Simulation summary

one-shot HSE06 on r²SCAN+rVV10 orbitals and geometries run on free-standing (001) slab of polar orthorhombic (Pca21) ZrO2 with 6 cation layers, biaxially strained by +1.5%, positive and negative faces capped with OH⁻ and H⁺ respectively, 1 of each per 27 Å² cell, polar axis [001] (remark: this method missed its lab check; sensitive to the arrangement of H; the k-mesh can miss a band edge) finished: ionisation energy (from the bulk band edge, polarization's positive face) = 7.56 eV, ionisation energy (from the bulk band edge, polarization's negative face) = 7.34 eV
optB88-vdW//rev-vdW-DF2 run on the reaction Mo(N(CH3)2)2* + H* → Mo(N(CH3)2)* + HN(CH3)2* on Si-terminated hexagonal MoSi2(10-11) (remark: the same calculation in rev-vdW-DF2 missed its lab check; a lower path, on which other bonds change too, may exist) finished: activation barrier from the separately adsorbed reactants = 1.62 eV
ωB97M-V//PBE0-D3(BJ) run on gas-phase reaction WCl5(PH3) → WCl5 + PH3 (remark: this method missed its lab check; spin-orbit coupling is treated only roughly) finished: bond dissociation enthalpy at 298 K = 64.6 kJ/mol, Gibbs energy of reaction at 298 K and 1 bar = 23 kJ/mol, Gibbs energy of reaction at 500 K and 1 bar = -6 kJ/mol, Gibbs energy of reaction at 700 K and 1 bar = -33 kJ/mol
transition-state theory on rev-vdW-DF2//r²SCAN+rVV10 run on amorphous Ta2O5 with 4.7 OH per nm², reaction O-[C5H13O2Si]* + HfCl4 → O-HfCl3* + [C5H13O2Si]Cl at a full inhibitor layer of trimethoxy(propyl)silane (bound by Si(nPr)(OMe)3 + H* → SiC5H13O2* + CH4O; 1.6 per nm²), 1.27 nm² cell, gas at 10 Pa (remark: not checked against measurements; one patch of a glass that a learned potential made; the slab has a lower form; with estimated vibrations) finished: log10 of the rate constant of the reaction from the adsorbed state in s⁻¹ (250 °C) = -5.9